r2SCAN meta-GGA run on monoclinic Ga₂RuLa (#11) finished: heat of formation = -0.62 eV per atom